First-principles data

Crystal	Space group	System	Functional	Remark	ΔEf [eV]
In5GaTeSe5	-	neutral In vacancy (site 3 of 5) in a sheet, 36-atom cell, from the pure elements	DFT (r2SCAN)	-	2.75
MgGaAlO4	C2/m	neutral O vacancy (next to 3 Ga and 2 Mg), 42-atom cell, from the pure elements	SevenNet-l3i5+D3(BJ) (machine-learned potential)	-	5.36
tetragonal V₈Rh	I4/mmm	Rh_V⁰ defect (next to 8 V), supercell of 27 atoms, under rhodium-rich conditions	vdW-DF3-opt2	doubtful: it includes the strain energy of another functional's geometry	-1.45
Ti4ZnN2	Cmcm	neutral Ti vacancy (3-fold site), 42-atom cell, from the pure elements	SCAN+rVV10	doubtful: it includes the strain energy of another functional's geometry	3.41
La8GeSe4S3	R-3m	neutral Se vacancy (site 1 of 2), 32-atom cell, from the pure elements	PET-OMat-S (machine-learned potential)	-	4.21
cubic barium difluoride	-	Baᵢ⁰ defect, supercell of 24 atoms, under barium-rich conditions	r²SCAN+D4	-	3.30
SnBr2	P63/m	neutral Br interstitial, 36-atom cell, Sn-rich	rVV10	-	2.37
monoclinic MgIrZn	C2/m	Mg_Zn⁰ defect, 36-site supercell, all Δμ = 0 relative to the elemental phases	r²SCAN+SOC	doubtful: it includes the strain energy of another functional's geometry	0.47
tetragonal MgRh₂PdB	P4/mmm	V_B⁰ defect, 30-site supercell, all Δμ = 0 relative to the elemental phases	DFT (PBEsol)	-	1.43
monoclinic Ca₂TeO₅	C2/c	V_Te⁰ defect, 32-site supercell, all Δμ = 0 relative to the elemental phases	MACE-MPA-0 (machine-learned potential)	-	8.46
monoclinic ordered Hg₀.₂₅Zn₀.₇₅S₀.₇₅Te₀.₂₅	Cm	V_Hg⁰ defect, 32-site supercell, all Δμ = 0 relative to the elemental phases	DFT (LDA)	doubtful: it includes the strain energy of another functional's geometry	0.76
orthorhombic Ba₅Bi₃O	Fmmm	V_O⁰ defect, 36-site supercell, all Δμ = 0 relative to the elemental phases	vdW-DF2	doubtful: it includes the strain energy of another functional's geometry	5.63
cubic Sr₄BiTe₃	Pm3̄m	Bi_Sr⁰ defect (next to 6 Te), 32-site supercell, all Δμ = 0 relative to the elemental phases	DFT (PBEsol)	-	3.07
monoclinic BaGaSnSb₃	P2₁/m	V_Sb⁰ defect (next to 3 Sn), 24-site supercell, all Δμ = 0 relative to the elemental phases	DFT (r2SCAN)	-	1.39
monoclinic CaCo₅Zn₇	C2	V_Co⁰ defect (next to 3 Co and 7 Zn), 26-site supercell, all Δμ = 0 relative to the elemental phases	DFT (PBEsol)	-	1.27
Ti2NiZn5	I4/mmm	neutral Ti-on-Zn antisite (next to 4 Ni and 8 Zn), 32-atom cell, from the pure elements	hybrid DFT (HSE06)	doubtful: it includes the strain energy of another functional's geometry	0.20
InSb₅Se₄Te₅	-	Sb_Se⁰ defect (site 1 of 4) in a sheet, 30-site supercell, all Δμ = 0 relative to the elemental phases	DFT (PBEsol)	-	1.03
trigonal Hf₃VC₂As₂	P3m1	Va_Hf⁰ defect (site 1 of 3), 32-site supercell, all Δμ = 0 relative to the elemental phases	DFT (r2SCAN)	-	5.19
WMoRu5Co	Amm2	neutral W-on-Co antisite, 32-atom cell, from the pure elements	PET-OMat-S (machine-learned potential)	-	0.74
orthorhombic Mo₃VTe₈	Imm2	Va_Mo⁰ defect (site 2 of 2), 24-site supercell, all Δμ = 0 relative to the elemental phases	optB88-vdW	doubtful: it includes the strain energy of another functional's geometry	1.86
hexagonal Pd₆Ag₂Ge	P6̄2m	V_Ag⁰ defect, 27-site supercell, all Δμ = 0 relative to the elemental phases	DFT (PBEsol)	-	1.47
tetragonal Ba₈Au₅Ag	I4̄	V_Ba⁰ defect (next to 1 Ag and 2 Au), 28-site supercell, all Δμ = 0 relative to the elemental phases	hybrid DFT (HSE06)	doubtful: it includes the strain energy of another functional's geometry	0.86
orthorhombic Fe₂Co₂PtNi₃	Pmm2	V_Fe⁰ defect (next to 2 Co, 6 Ni and 4 Pt), 32-site supercell, all Δμ = 0 relative to the elemental phases	DFT (r2SCAN)	-	1.85
tetragonal Sc₂RhGa₈	P4/mmm	V_Sc⁰ defect, 33-site supercell, all Δμ = 0 relative to the elemental phases	hybrid DFT (HSE06)	doubtful: it includes the strain energy of another functional's geometry	2.51